Computed values

CoSc<sub>2</sub>SbI<sub>2</sub> [P3m1, trigonal], NM calculation
functional: r2SCAN+rVV10
calculated least direct gap: 0.57 eV